Computed values

At the r2SCAN meta-GGA level, intermetallic SrGa2Al4 (Cmmm, #65) shows a shear elastic modulus of 25.0 GPa, a Young's modulus of 65.9 GPa, a negative ratio of transverse to axial strain of 0.32, a crystal density of 4.02 g/cc, a bulk modulus of elasticity of 59.0 GPa and a universal elastic anisotropy index of 0.74. At the r2SCAN meta-GGA level, intermetallic V2Ir3Pt3 (Pm, #6) shows a shear elastic modulus of 133 GPa, a Young's modulus of 348 GPa, a negative ratio of transverse to axial strain of 0.31, a crystal density of 18.5 g/cc, a bulk modulus of elasticity of 302 GPa and a universal elastic anisotropy index of 0.16. At the r2SCAN meta-GGA level, intermetallic TaPt6In (P4/mmm, #123) shows a shear elastic modulus of 92.9 GPa, a Young's modulus of 247 GPa, a negative ratio of transverse to axial strain of 0.33, a crystal density of 19.1 g/cc, a bulk modulus of elasticity of 242 GPa and a universal elastic anisotropy index of 0.18. At the r²SCAN+rVV10 level, KPb2Br5 (I4/mcm) shows a shear elastic modulus of 12.1 GPa, a Young's modulus of 30.6 GPa, a negative ratio of transverse to axial strain of 0.27, a crystal density of 5.75 g/cc, a bulk modulus of elasticity of 20.9 GPa and a universal elastic anisotropy index of 0.42. When KPb2Br5 (monoclinic, P21/c) is measured, the density is 5.619 g/cm³. According to r2SCAN meta-GGA, intermetallic Sc6Fe2Au (Immm, #71) has a shear elastic modulus of 33.1 GPa, a Young's modulus of 86.5 GPa, a negative ratio of transverse to axial strain of 0.31, a crystal density of 5.34 g/cc, a bulk modulus of elasticity of 74.7 GPa and a universal elastic anisotropy index of 0.25. According to r2SCAN meta-GGA, Ta4AlC2 (Cmcm) has a shear elastic modulus of 121 GPa, a Young's modulus of 311 GPa, a negative ratio of transverse to axial strain of 0.28, a crystal density of 13.3 g/cc, a bulk modulus of elasticity of 239 GPa and a universal elastic anisotropy index of 0.65. At the r2SCAN meta-GGA level, intermetallic MgPtAuZn (I-4m2, #119) shows a shear elastic modulus of 31.6 GPa, a Young's modulus of 87.8 GPa, a negative ratio of transverse to axial strain of 0.39, a crystal density of 12.9 g/cc, a bulk modulus of elasticity of 134 GPa and a universal elastic anisotropy index of 2.7. At the r2SCAN meta-GGA level, VNiRu2 (P4/mmm) shows a shear elastic modulus of 136 GPa, a Young's modulus of 352 GPa, a negative ratio of transverse to axial strain of 0.29, a crystal density of 10.3 g/cc, a bulk modulus of elasticity of 282 GPa and a universal elastic anisotropy index of 1.3.